Simulation summary

SOGGA gives the (100) surface plane of MgLaSn (space group No. 139) (9.1 Å slab) (remark: doubtful: it includes the strain energy of another functional's geometry) a surface formation energy of 1.2 J m⁻².
HSE06 hybrid DFT predicts that Ag3Cu2 (space group P4mm) has a calculated electronic band gap of 0.0 eV.
r2SCAN meta-GGA predicts that Hf4RuRh3 (space group I4/mmm) has a N(E) within ~0.4 eV of E$_{F}$ of 0.728 states/eV per atom.
N12 predicts that the point defect V$_\text{Pb}^{×}$ in a sheet of CaPb$_{2}$Br$_{6}$ (cell size N$_{atoms}$ = 27) has an electron affinity of 6.2 eV.
r2SCAN meta-GGA predicts that the (111) surface of CaTl3 (space group Pm-3m) (11.0 Å film) has an average nearest-neighbor distance of 3.343 angstrom, a vertical distance between the film's topmost and bottommost nuclei of 8.557 angstrom and a shortest interatomic distance of 3.324 angstrom.
N12-SX gives Ta$_{6}$PdPt (space group No. 200) (remark: doubtful: the average over energy may be far from the value at the Fermi level itself, and can even change the other way) a N(E) within ~0.4 eV of E$_{F}$ of 0.730 states/eV per atom.
HSE06 hybrid DFT gives Nb$_{2}$CN (space group No. 194) a calculated electronic band gap of 0.0 eV.
r2SCAN meta-GGA predicts that Li$_{2}$La$_{4}$AgAuO$_{4}$Se$_{4}$ (space group No. 121) has a volume of 19 Å3/atom.
r2SCAN meta-GGA predicts that Y3RhPd2Sn3 (space group P-62m) has a N(E) within ~0.2 eV of E$_{F}$ of 0.418 states/eV per atom.
HSE06 hybrid DFT gives the (11$\bar{2}$0) surface plane of RuTlF$_{6}$ (space group No. 166) (15.5 Å slab) a maximum spin magnetic moment on a single atom of 1.887 μ_B.
r2SCAN meta-GGA gives the (110) surface plane of Ti$_{6}$C$_{3}$O$_{2}$ (space group No. 12) (13.0 Å slab) an average nearest-neighbor distance of 2.042 angstrom, a vertical distance between the film's topmost and bottommost nuclei of 12.02 angstrom and a shortest interatomic distance of 1.942 angstrom.
AM05 predicts that the point defect Si$_\text{Ni}^{×}$ (next to 8 Ni and 4 Si) in Ni$_{5}$Ga$_{2}$Si (space group No. 139) (cell size N$_{atoms}$ = 32) (remark: doubtful: the average over energy may be far from the value at the Fermi level itself, and can even change the other way) has a N(E) within ~0.4 eV of E$_{F}$ of 0.533 states/eV per atom.